DFT results

Q: What does r2SCAN+rVV10 give for the band of the Si-O stretch of OH bonded to Si (mixed with the motion of the slab's own bonds; bend of OH bonded to Si; the higher in wavenumber of 2 such; 2 modes per cell) at the reacting site before the step O-MoCl4* + SiH4 → O-MoHCl3* + SiH3Cl (earlier: MoCl5 binds at O-H and loses Cl as HCl) on OH-terminated α-cristobalite SiO2(101) with 4.9 single Si-OH groups per nm² (computational cell 1.6 nm² in area) (remark: such values missed their lab check in r2SCAN+rVV10)?
A: The harmonic band position averaged over modes with intensities as weights is 968 1/cm.

Q: What does rev-vdW-DF2 give for the band of the Ge-Si stretch of SiH2 bonded to C and Ge (one mode per cell) at the reacting site after the step SiH3CH3(g) → SiH2CH3* + H* (at the two atoms of one dimer (bare Ge and bare Ge)) on adsorbate-free Ge(001)-(2x1) (computational cell 2.6 nm² in area) (remark: the product may have lower forms)?
A: The vibrational frequency in the harmonic approximation is 332 1/cm.